First-principles data

With DFT-r2SCAN, we obtain for tetragonal Pt4AlSi in P4/mmm, tetragonal a CIELAB lightness L* of 85, a color coordinate a* of -4, a b* of 6 and a CIELAB chroma of 7.
Calculations on TlBi4F13 in I-4 with r2SCAN shifted to the HSE06 gap+SOC yield a long-wavelength refractive index of 1.85, a clamped-ion dielectric permittivity ε(∞) of 3.44, a n at 589 nm of 1.89, an optical anisotropy Δn in the long-wavelength limit of 0.006, a refractive-index anisotropy at 589 nm of 0.008 and a V-number of 31.
With r2SCAN+U+rVV10, we obtain for monoclinic Mn3Sn5Br16 in Cm, monoclinic a size of the spin moment per manganese atom with spin-orbit interaction included of 4.56 Bohr magnetons and a total spin magnetic moment with spin-orbit coupling of 5.00 μB per formula unit.
With DFT-r2SCAN, we obtain for CsRbHg2F8 in I-4 a mean atomic volume of 18.0 Å^3/atom.
Calculations on tetragonal MgZrNi2 in P4/mmm, tetragonal with DFT-r2SCAN yield an imaginary part of the dielectric constant due to interband transitions at 0.5 eV of 54, an imaginary part of the dielectric constant due to interband transitions at 0.75 eV of 26, an imaginary part of the dielectric constant due to interband transitions at 1 eV of 18, an imaginary part of the dielectric constant due to interband transitions at 1.25 eV of 15, an imaginary part of the dielectric constant due to interband transitions at 1.5 eV of 13 and an imaginary part of the dielectric constant due to interband transitions at 2 eV of 12.
Calculations on tetragonal Th2SbON in I-4m2, tetragonal with DFT-r2SCAN yield a ratio of bulk to shear moduli (K/G) of 2.15, a v_l of 4.18 km/s, a transverse speed of sound of 2.24 km/s, a mean acoustic wave velocity of 2.50 km/s, a Debye temperature θ_D of 269 K and a κ_ph,min of 0.63 W/(m·K).
With r2SCAN+U, we obtain for trigonal RbPbNpCl6 in P-31c, trigonal a V_zz(Rb) of 0.26 ×10²¹ V/m², an EFG asymmetry parameter η at the Rb site of 0.00, a magnitude of C_Q(Rb) of 0.850 MHz, a maximum rubidium nuclear quadrupole resonance (NQR) frequency of 0.425 MHz, a V_zz(Pb) of 2.92 ×10²¹ V/m² and an EFG asymmetry parameter η at the Pb site of 0.00.
With r2SCAN+rVV10, we obtain for AgC2O2 in P21/c an Ag 4d electron count per atom (filled states) of 9.9, an occupied Ag 4d band center relative to the valence band maximum of -1.91 eV, a C 2p electron count per atom (filled states) of 2.2, an occupied C 2p band center relative to the valence band maximum of -6.49 eV, an O 2p electron count per atom (filled states) of 4.7 and an occupied O 2p band center relative to the valence band maximum of -4.86 eV.